DFT results

| crystal | symmetry | system | theory | EA [eV] |
|---|---|---|---|---|
| IrO<sub>4</sub>Sr | C2/c | (010) face, SrO<sub>2</sub>-terminated, with Ir beneath, from the bulk band edges | HSE06 | 3.22 |